compound & symmetry & system & expt. & method & remark & result \\
\hline
MnBe5Te6 & No. 8 & - & - & SCAN+rVV10 & doubtful: it includes the strain energy of another functional's geometry & formation energy per atom -0.4 eV/atom \\
KIBr6 & No. 2 & neutral O_i, 24-atom cell, from the pure elements & - & DFT-PBEsol & - & defect formation energy 0.3 eV \\
SnSi3C & No. 160 & - & - & HSE03 & - & N(E) within ~0.4 eV of EF 0.118 states/eV per atom \\
PtAg5 & No. 123 & - & - & DFT-HSE06 & - & N(E) within ~0.2 eV of EF 0.258 states/eV per atom \\
Co2PdPt & No. 2 & - & - & DFT-PBEsol & - & mass density 13.59 g/cm3; average nearest-neighbor distance ⟨dNN⟩ 2.460 Å; a 4.798 Å; unit-cell parameter b 4.798 Å; c lattice constant 5.018 Å; average nearest-neighbor distance around Pt (CN = 13) 2.689 Å \\
Ti3Pt3Ge2Si & Imm2 & neutral Pt-on-Ge antisite, 36-atom cell & - & TM & doubtful: the moment doesn't fit the electron count, so bands are partly filled on this k-mesh & M_tot per cell 1.546 Bohr magnetons; maximum local spin moment 0.225 Bohr magnetons \\
Cs2Li2ZrSe4 & No. 21 & As_Se, 1 in 16 & - & PET-OMat-S+D3(BJ) (machine-learned potential) & - & substitution energy 2.6 eV \\
ZnGeN2 & I-42d & neutral N vacancy, 32-atom cell & undoped ZnGeN2 (Pna21): band gap = 3.3 eV (approximate value) & PBEsol+D3 & - & calculated largest spacing between adjacent energy levels near the Fermi level 1.536 eV; calculated energy gap between occupied and unoccupied states 0.000 eV \\
CsRbHCl & No. 160 & (11-20) facet, 4.5 Å film & - & HSE12s & - & IP 4.4 eV \\
Al2BAs3 & No. 119 & neutral As_B, 30-atom cell, from the pure elements & - & DFT-HSE06 & doubtful: it includes the strain energy of another functional's geometry & defect formation energy 0.1 eV \\
La3Pt4Zn4 & No. 12 & Cd_Zn, 1 in 12 & - & DFT-r2SCAN & - & N(E) within ~0.4 eV of EF 0.499 states/eV per atom \\
Ag2CdSiS4 & Pmn21 & Pb substituting for Ag, 1 in 8 & - & PET-OMat-S (machine-learned potential) & - & substitution energy 0.4 eV \\
FeCo5Ni12 & Cmmm & (010) surface, 10.5 Å film & - & r²SCAN+rVV10 & - & magnetic moment per atom 1.1 μB/atom \\
HfTiN2O & No. 107 & Ga_Ti, 1 in 5 & - & SOGGA11 & - & substitution energy 5.4 eV \\
NbVO5 & No. 62 & - & - & DFT-HSE06 & - & formation energy per atom -2.6 eV/atom \\
PtAgBi2 & No. 164 & - & - & PET-OMAD-S (machine-learned potential) & - & GH 23.90 GPa; Young's modulus E in the Hill approximation 65.15 GPa; elastic constant C11 108.4 GPa; elastic constant C12 68.40 GPa; elastic constant C13 58.61 GPa; elastic constant C33 124.2 GPa \\